Computed values

InGaZnO₄ quenched into the amorphous state at 3 K ps⁻¹, O atom (bonded to 2 In, 1 Ga and 1 Zn; to 1 In, 1 Ga and 1 Zn without the defect; 2.85 Å from the defect) at interstitial H (charge -1; as H on metal; nearest metals Zn at 1.6 Å, Zn at 1.8 Å, Ga at 3.0 Å, Zn at 3.4 Å and Zn at 3.4 Å) by LAK on r²SCAN geometries (remark: such values missed their lab check; a learned potential made the glass; usually not the lowest form at this charge; includes a lasting rearrangement of the glass) => ¹⁷O C_Q 2.22 MHz